Simulation summary

Compound & Space group & Case & Functional & Remark & Result \\
\hline
4H-silicon carbide & P63mc & Si-site Mg complexed with Si-site B, 4H polytype, charge -2, spin 1/2, on the quasi-cubic site of Si and the quasi-cubic site of Si, about C1 symmetry, nucleus: C with 1 B at 1.67 Å, 2 Si at 1.87 to 1.88 Å and 1 Mg at 2.20 Å, with the most spin & hybrid DFT (HSE06) & - & ¹³C hyperfine A-tensor eigenvalue closest to zero 3.09 MHz; A(¹³C) principal value (second largest in magnitude) 3.67 MHz; ¹³C hyperfine principal value Azz (largest in magnitude) 168 MHz; core polarisation term of the ¹³C isotropic HFCC -63.3 MHz \\
Bi grain-boundary diffusion in fcc Cu along the Σ5 (210)[001] symmetric tilt boundary & - & - & RPBE & the same calculation in r2SCAN missed its lab check & energy barrier for migration along [001] of the pair formed by Bi on a Cu site and a Cu vacancy 1.44 eV; energy barrier for migration along [1-20] of the pair formed by Bi on a Cu site and a Cu vacancy 1.64 eV \\
amorphous Ga2O3 (a-Ga2O3) & - & O atom (bonded to 3 Ga; 3.40 Å from the defect) at an O vacancy holding one H (charge -1; as H on metal; the missing O was bonded to 3 Ga; nearest metals Ga at 1.9 Å, Ga at 1.9 Å, Ga at 2.0 Å, Ga at 2.6 Å and Ga at 3.2 Å) & HSE06 on r²SCAN geometries & such values missed their lab check; a learned potential made the glass; metals trap two of the electrons & C_Q (e²qQ/h) of ¹⁷O 5.06 MHz \\
the gas-phase oxidative addition NiCl2 + HBr → NiHBrCl2 & - & - & r²SCAN-D4 on a saddle from the learned potential OrbMol-v2 & not checked against measurements; DFT didn't confirm this saddle & triplet transition-state electronic energy versus separated reactants 180.1 kJ/mol \\
fluorosilicate glass (SiOF) with 7% F (modelled as Si36F8O68) & - & reaction Si-F + H2S → Si-SH + HF of one molecule with one Si-F bond, at one 1.58 Å bond picked as typical, with the attacked Si bonded to F at 1.58, O at 1.60, O at 1.60 and O at 1.62 Å, and the leaving F to 1 Si & r²SCAN on r²SCAN+rVV10 geometries & not checked against measurements; the glass is a bond-switching model & relative energy ΔE of the reactant complex (free gas + empty glass = 0) -0.22 eV \\
overall reaction 8 Ti(CH3)Cl3(g) + 2 SiH4(g) → TiSi2(s) + 3 TiCl4(g) + 4 TiCl3(g) + 8 CH4(g) & - & - & RPBE//rev-vdW-DF2 & this method missed its lab check, putting depositions too far uphill & electronic energy of reaction -4.32 eV; Gibbs free energy change at 200 °C for gaseous reactants and products each at 1 bar -6.17 eV; Gibbs free energy change at 300 °C for gaseous reactants and products each at 1 bar -6.67 eV; Gibbs free energy change at 400 °C for gaseous reactants and products each at 1 bar -7.15 eV \\
hydroxylated α-Al2O3(1-102) surface with 4.1 terminal and 4.1 bridging OH groups per nm² & - & S atom (in SH; bonded to H, and to Al of the surface; accepting an H bond from O) of reacted H2S (split into SH (on Al) and H (on O)), coverage 0.82 per nm² & r²SCAN ΔSCF on r²SCAN+rVV10 geometries & not checked against measurements; other products may be lower & S 2p3/2 core-level shift with respect to S bound to 2 H atoms in gaseous H2S -3.52 eV; initial-state contribution to the sulfur 2p3/2 chemical shift from sulfur with 2 bonded hydrogen neighbours in H2S vapour -1.57 eV; final-state contribution to the S 2p3/2 core-level shift relative to S bonded to 2 H in gas-phase H2S -1.95 eV \\
α-cristobalite SiO2(101) surface with 4.9 single silanol groups/nm² & - & reaction O-SnBr3* + H2O → O-SnBr2(OH)* + HBr (co-reactant's ligand exchange; following O-H* + SnBr4 → O-SnBr3* + HBr; the grafted Sn is bonded to one O of the surface), 1.63 nm² cell & rev-vdW-DF2//r²SCAN+rVV10 & not checked against measurements & adsorption energy prior to reaction (negative values indicate binding) -0.86 eV; final-state energy with the by-product desorbed, referenced to the isolated reactants 0.55 eV; reaction energy from isolated reactants to adsorbed products (before desorption) 0.10 eV; volatile by-product desorption energy 0.45 eV \\
single Ru adatom on 1L-MoTe2 & - & - & DFT-PBEsol & the same calculation in r2SCAN+rVV10 missed its lab check on barriers; the adatom is metastable, as it's lower once it enters or rearranges the surface & hopping diffusion barrier E_hop along the lowest-barrier direction 1.047 eV \\
ordered Hf0.5Zr0.5O2 & Pc & Hf-site Y complexed with O-site F, polar orthorhombic phase, Hf and Zr in alternate (001) planes, charge -1, spin 1/2, on the O site with 1 Hf and 2 Zr at a mean 2.11 Å, about C1 symmetry, nucleus: Zr with 7 O at 2.07 to 2.21 Å, 3.31 Å from the atom with the most spin & hybrid DFT (HSE06) & hardly checked against measurements for such a metal; this charge is never the stable one; much of the isotropic part may be the PAW potential's error; the isotropic part is numerically unsure by about 3 MHz; the orbital term is left out, and may be large; the isotropic part lacks core polarization & isotropic hyperfine parameter a for zirconium-91 18.5 MHz \\
Ti2CN & I41/amd & B trapped at a vacancy of C & PBEsol on rescaled r²SCAN geometries & not checked against measurements; the lone vacancy reconstructs, with one N atom moved from its own site to a site of C & common logarithm of the vacancy content per matrix atom that puts half of the B in B–vacancy complexes at 100 °C -43.3; common logarithm of the vacancy content per matrix atom that puts half of the B in B–vacancy complexes at 400 °C -23.7; common logarithm of the vacancy content per matrix atom that puts half of the B in B–vacancy complexes at 800 °C -14.6 \\
Si monovacancy near the SiO2/Si(001) interface (model 2) & - & 2.7 Å into the Si from interface 1 & DFT (r2SCAN) & one site in one model; one charge is only metastable; includes a wider rearrangement of the stack; the same calculation in HSE06 missed its lab check & thermodynamic charge-state transition energy (+1/0) from the top of the silicon valence band -0.05 eV; thermodynamic charge-state transition energy (-1/-2) from the top of the silicon valence band 0.93 eV \\